First-principles data

* La5Sb4S (space group I4/m): r2SCAN+rVV10 theoretical band gap E_g 0.00 eV
* Sb2AsS2 (space group C2/m): HSE06 hybrid DFT theoretical band gap E_g 0.65 eV
* RuGa2 (space group Fddd): evGW0 theoretical band gap E_g 0.66 eV; vs observed: band gap 0.42 eV (thermal gap)
* CsScS2 (space group P63/mmc): HSE06 hybrid DFT theoretical band gap E_g 2.69 eV